Computed values

Formula, Case, Functional, Remark, Energy change on moving the solute from a substitutional site in bulk Mo to the segregation site [eV]
Bi solute atom at the [1-10]-axis Σ3 symmetric tilt CSL boundary on the (112) plane of bcc Mo, "substituting on the most open Mo site, one solute atom per 0.73 nm²", r2SCAN, this method missed its lab check, -0.47
Hf segregant at the Ti-terminated Mo(110)/TiN(111) coincidence interface, "substituting on the most open Mo site, one solute atom per 0.98 nm², matched at 14:13 surface cells, rotated by 0.8°, TiN strained by 0.2% and -2.7%", r2SCAN, "not checked against measurements; an idealized interface, with no sites tried inside the TiN", 0.19